First-principles data

GGA-PBEsol gives B<sub>2</sub>PN (space group P-4m2) ((001)-plane biaxial strain: -2.4%) an ε<sub>zz</sub> (z normal to the (001) plane) of 1.125 %.